Computed values

Crystal; Space group; Case; Method; Remark; Result
GaZn3Sr4; Pmm2; neutral Ga self-interstitial (Ga_i), 32-atom simulation cell; MS1; -; density of states within about 0.4 eV of the Fermi level 0.750 states/eV per atom
Pt6ScMg8; R-3; -; rVV10; -; density of states within about 0.4 eV of the Fermi level 0.388 states/eV per atom
Ga4AlN2P3; R3m; Si substituting for Ga (site 3 of 4), 1 in 12; r2SCAN; -; density of states within about 0.4 eV of the Fermi level 0.116 states/eV per atom
Ni4Pd3Ge4; Imm2; Sb-on-Ge substitution (Sb_Ge) (9-fold site), site fraction 1/12; v2-sregTM; -; density of states within about 0.4 eV of the Fermi level 0.428 states/eV per atom
Pt3CrY2Si4; P-4m2; neutral H interstitial (H_i), 30-atom simulation cell; r2SCAN; -; "density of states within about 0.4 eV of the Fermi level 0.315 states/eV per atom; spin polarisation near the Fermi level -0.44 %; net spin moment of the cell 8.107 μB; largest spin moment on one atom 2.831 μB"
rock-salt InSe; Fm-3m; V substituting for In, 25% V; BEEF-vdW; -; "density of states within about 0.4 eV of the Fermi level 0.519 states/eV per atom; spin polarisation near the Fermi level 28.62 %; net spin moment of the cell 3.042 μB; largest spin moment on one atom 2.789 μB"
LiNi2Si; Fm-3m; -; AM05; -; density of states within about 0.4 eV of the Fermi level 0.544 states/eV per atom
NiAs-type SnCu; P63/mmc; -; r2SCAN; -; density of states within about 0.4 eV of the Fermi level 0.317 states/eV per atom
W3TaSe8; Imm2; -; r2SCAN+D3(BJ); -; density of states within about 0.4 eV of the Fermi level 0.267 states/eV per atom
Al3Pt4La; R-3m; Zn-on-Al substitution (Zn_Al) (8-fold site), site fraction 1/21; HSE06; -; density of states within about 0.4 eV of the Fermi level 0.251 states/eV per atom
ZrFeMnSi2; I-4m2; Mo-on-Zr substitution (Mo_Zr), site fraction 1/5; PBEsol; -; "density of states within about 0.4 eV of the Fermi level 0.723 states/eV per atom; spin polarisation near the Fermi level -31.38 %; net spin moment of the cell 15.72 μB; largest spin moment on one atom 2.062 μB"
Mo6VNb; P4/mmm; -; BEEF-vdW; -; density of states within about 0.4 eV of the Fermi level 0.571 states/eV per atom
Ru2LaGeN; Cmcm; neutral Ru vacancy defect (v_Ru), 30-atom simulation cell; HSE06; -; density of states within about 0.4 eV of the Fermi level 0.359 states/eV per atom
Ga6ScLa; P4/mmm; Ge-on-Ga substitution (Ge_Ga) (next to 8 Ga, 2 La and 2 Sc), site fraction 1/24; PBEsol; -; density of states within about 0.4 eV of the Fermi level 0.432 states/eV per atom
barium cuprate; P4/mmm; neutral Cu vacancy defect (v_Cu), 32-atom simulation cell; PBEsol; -; density of states within about 0.4 eV of the Fermi level 0.601 states/eV per atom
Ag2Au9Pd; P4/mmm; Pt-on-Au substitution (Pt_Au) (site 3 of 4), site fraction 1/36; r2SCAN+SOC; -; density of states within about 0.4 eV of the Fermi level 0.293 states/eV per atom
Ga2Ag3Au8; Cmmm; -; HSE06; -; density of states within about 0.4 eV of the Fermi level 0.267 states/eV per atom
Si4C3Ge; Pm; neutral Ge vacancy (site 2 of 2), 32-atom cell; LDA; -; density of states within about 0.4 eV of the Fermi level 0.121 states/eV per atom
AlY3N; Pm-3m; -; TPSS; -; density of states within about 0.4 eV of the Fermi level 0.393 states/eV per atom
Ir5Ru9; P3m1; Cu-on-Ir substitution (Cu_Ir) (site 2 of 5), 20% Cu doping; HSE06; -; density of states within about 0.4 eV of the Fermi level 0.658 states/eV per atom
Ni4Hf8AsP3; Cm; -; r2SCAN+rVV10; -; density of states within about 0.4 eV of the Fermi level 0.571 states/eV per atom
Ag3AuSc2; P4mm; W-on-Sc substitution (W_Sc) (next to 9 Ag and 1 Au), site fraction 1/8; r2SCAN+SOC; -; density of states within about 0.4 eV of the Fermi level 0.363 states/eV per atom
iridium oxide; Pa-3; Cd-on-Ir substitution (Cd_Ir), 25% Cd doping; OFR2; -; density of states within about 0.4 eV of the Fermi level 0.570 states/eV per atom
NaCl-type gallium telluride; -; Pt-on-Ga substitution (Pt_Ga), site fraction 1/27; r2SCAN; doubtful; density of states within about 0.4 eV of the Fermi level 0.404 states/eV per atom
Zr2Zn3; P4/mbm; neutral Zn vacancy (4-fold site), 30-atom cell; PBEsol; -; density of states within about 0.4 eV of the Fermi level 0.570 states/eV per atom
ZrScBa2O6; Fm-3m; Ti-on-Zr substitution (Ti_Zr), site fraction 1/4; r2SCAN+rVV10; doubtful; density of states within about 0.4 eV of the Fermi level 0.543 states/eV per atom
Al2In; P-3m1; Ge-on-Al substitution (Ge_Al), site fraction 1/18; PBEsol; -; density of states within about 0.4 eV of the Fermi level 0.419 states/eV per atom
Zr6PtGe2; P31m; neutral Zr vacancy (11-fold site), 27-atom cell; PBEsol; -; density of states within about 0.4 eV of the Fermi level 1.009 states/eV per atom
PdRhTi4; P4/mmm; -; rev-vdW-DF2; -; density of states within about 0.4 eV of the Fermi level 0.746 states/eV per atom
cabriite (SnCuPd2); -; Au-on-Pd substitution (Au_Pd) (site 3 of 5), 12.5% Au doping; HSE06; -; density of states within about 0.4 eV of the Fermi level 0.335 states/eV per atom
Ir3Ti5; P4/mmm; Mo-on-Ti substitution (Mo_Ti) (site 3 of 3), site fraction 1/20; r2SCAN; -; density of states within about 0.4 eV of the Fermi level 0.755 states/eV per atom
Rh14FeMo; P4/mmm; -; r2SCAN; doubtful; "density of states within about 0.4 eV of the Fermi level 1.105 states/eV per atom; spin polarisation near the Fermi level 1.75 %; largest spin moment on one atom 3.432 μB"